Computed values

- (101̄0) HfRhAs surface (space group P6̄2m), 11.4 Å thick film: PET-MAD-S 1.6 (machine-learned potential) specific surface energy 2.09 J/m2
- TaRuAu (space group I4mm), (110) surface, 9.3 Å film: HSEsol (remark: doubtful: it includes the strain energy of another functional's geometry) specific surface energy 2.43 J/m2
- (110) MgAg₈Sn₂ surface (space group C2/m), 7.9 Å thick film: HSE (remark: doubtful: it includes the strain energy of another functional's geometry) specific surface energy 0.88 J/m2
- (110) Fe₄Rh₅Zn surface (space group P4/mmm), 8.4 Å thick film: HSEsol (remark: doubtful: it includes the strain energy of another functional's geometry) specific surface energy 2.37 J/m2
- (010) CoIn₂ surface (space group Fddd), 9.4 Å thick film: WC (remark: doubtful: it includes the strain energy of another functional's geometry) specific surface energy 1.13 J/m2
- (111) Ir₃Rh surface (space group Pm3̄m), 4.4 Å thick film: HSE (remark: doubtful: it includes the strain energy of another functional's geometry) specific surface energy 2.57 J/m2
- AgCu5 (space group Amm2), (110) surface, 6.7 Å film: BEEF-vdW (remark: doubtful: it includes the strain energy of another functional's geometry) specific surface energy 1.19 J/m2
- ScNiP (space group Pnma), (100) surface, 9.4 Å film: PET-OMat-S (machine-learned potential) specific surface energy 1.89 J/m2